Simulation summary

* bare RuAl (110) substrate, Cl atom (in Cl3OW; bonded to W) of reacted WOCl4 (split into Cl3OW (on Al and Ru) and Cl (on Al and Ru)), coverage 1.00 per nm²: r2SCAN+rVV10 (remark: other products may be lower) d_Cl-W 2.29 Å, z coordinate relative to the highest non-hydrogen atom of the slab without adsorbate 3.9 Å
* MoCl5(ads) → MoCl4(ads) + Cl(ads) on tetragonal MoSi2(112) (Si termination, Si precoverage 16.9 nm⁻²), 1.24 nm² cell: rev-vdW-DF2 (remark: this method missed its lab check on clean surfaces' barriers; the layer has a lower arrangement that the search missed; the surface itself rearranges; counts from the reactant's rearranged layer; the top may be too high, as its layer is in a higher form than the reactant's) apparent activation energy relative to the gas-phase reactant -2.64 eV, transition-state destabilisation relative to the clean surface, both energies referenced to the gas (positive = less stable) 0.76 eV
* non-crystalline HfO2 with 6.7 surface OH groups per square nanometer, reaction O-[C3H9Si]* + Hf(NMe2)4 → O-Hf(NMe2)3* + [C3H9Si]NMe2 (Hf(NMe2)4 = tetrakis(dimethylamido)hafnium) at a full inhibitor layer of chlorotrimethylsilane (bound by SiMe3Cl + H* → SiC3H9* + HCl; 2.5 per nm²), 1.19 nm² cell, gas at 10 Pa: transition-state theory on optB88-vdW//r2SCAN+rVV10 (remark: not checked against measurements; an unconfirmed saddle; one patch of a glass that a learned potential made; other bonds change too; with estimated vibrations) log10 of the first-order rate constant for reaction of the adsorbed species, in s⁻¹, at 250 °C -10.9
* 4H-SiC, O–H defect pair (O_C–H_i), in its lowest form at each charge: DD-r2SCAN (remark: the pair may not be bound; not checked against measurements) lowest principal value of the defect elastic dipole, q = +3, Fermi energy at the valence-band maximum (expansion positive) -6.6 eV, middle principal elastic dipole moment at charge +3, Fermi level at VBM (sign convention: positive expands the crystal) 3.4 eV, most positive principal value of the elastic dipole tensor for charge state +3, Fermi level pinned at the VBM (positive for an expansive defect) 8.0 eV